Crystal; Theory; Remark; Thermochemical threshold at 0 K [eV]
gas-phase reaction of Co(SiCl3) with a free electron to produce Co and the SiCl3⁻ anion; PBE0-D3(BJ)//ωB97X-D3(BJ); not checked against measurements; -0.20
gas-phase EI fragmentation pathway GaCl(PH3) + e⁻ → [GaCl]⁺ + PH3 + 2e⁻; B2GP-PLYP-D3(BJ)//ωB97X-D3(BJ); not checked against measurements; 10.02